- gallium nitride, Ge_Ga-V_N, charge +1, spin 1/2, about C3v symmetry, nucleus: Ga with 4 N at 1.94 to 1.97 Å, 3.18 Å from the atom with the most spin, mean of 6 alike: PBEsol on HSE06 geometries (remark: the isotropic part lacks core polarization) Fermi contact term for ⁶⁹Ga -8.30 MHz, Ga-69 dipolar hyperfine constant A_dip (A∥ = A_iso + 2A_dip) -0.34 MHz
- beta-gallium oxide (C2/m, no. 12), C_O-Fe_Ga, charge +1, spin 2, on the Ga site with 6 O at a mean 2.00 Å and the O site with 3 Ga at a mean 1.87 Å, about Cs symmetry, nucleus: Ga with 6 O at 1.93 to 2.08 Å, 3.08 Å from the atom with the most spin, mean of 2 alike: r2SCAN on HSE06 geometries (remark: may be spin-contaminated; the isotropic part lacks core polarization; in a test radical the isotropic part was over 25% off the all-electron value) Fermi contact term for ⁶⁹Ga 6.83 MHz, Ga-69 dipolar hyperfine constant A_dip (A∥ = A_iso + 2A_dip) 0.82 MHz